DFT results

HfTaAu [P4/nmm], (100) surface, film thickness 6.9 Å by r²SCAN+SOC → WF 3.81 eV
ordered In$_{0.75}$Al$_{0.25}$N [R-3m], (11-20) surface, film thickness 4.8 Å by vdW-DF3-opt1 (remark: doubtful) → WF 4.74 eV
ScAu$_{8}$Ag$_{2}$, film with its surfaces parallel to the (100) planes, approximately 14 Å thick, indexed in the ordered unit cell, with Cu on the outermost Ag sites by vdW-DF-cx → WF 4.60 eV
Fe$_{4}$ZnGa [C2/m], (100) surface, film thickness 7.0 Å by HISS (remark: doubtful: the cells may differ in a second way, such as a distortion that only some of them made, so their differences needn't come from the stated change) → WF 4.64 eV
TiWNi$_{2}$Si$_{2}$ [P2$_{1}$/m], (010) surface, film thickness 5.4 Å by PBEsol → WF 4.83 eV
PdZrSb$_{2}$, film with its surfaces parallel to the (100) planes, approximately 8 Å thick, indexed in the ordered unit cell, with Sn on the outermost Sb sites by LDA → WF 4.24 eV
MgGa5 [C2/m], (110) surface, 11.0 Å film by HSE06 → WF 4.23 eV
MgY3Pd2CuAl2 [Amm2], (110) surface, 5.7 Å film by r²SCAN → WF 3.25 eV
ZrTiN [Pmmn], (100) surface, film thickness 9.5 Å by PBEsol → WF 2.95 eV
TaRh$_{2}$Zn [I4/mmm], (100) surface, film thickness 10.2 Å by HSE06 → WF 4.49 eV
Rh$_{2}$Sn [Pnma], (110) surface, film thickness 10.0 Å by HSE06 → WF 4.31 eV
Pd$_{2}$Ni, film with its surfaces parallel to the (001) planes, roughly 12 Å in thickness, a {110} face of the cubic parent, outermost palladium substituted with rhodium by HSE06 → WF 4.24 eV
Sc$_{2}$Mn$_{2}$Ga$_{2}$C [C2/m], (100) surface, film thickness 13.0 Å by r²SCAN+rVV10 (remark: doubtful: the run may have ended in a false, metastable or unconverged electronic or spin state) → WF 4.06 eV
Ba$_{2}$ScO$_{4}$ [I4/mmm], (001) surface, film thickness 19.8 Å by r²SCAN → WF 4.31 eV
half-Heusler ZrRuSb, (110) surface, film thickness 15.5 Å by HISS → WF 3.96 eV
Sc2CuGe2 [C2/m], (010) surface, 8.1 Å film by vdW-DF3-opt1 → WF 4.14 eV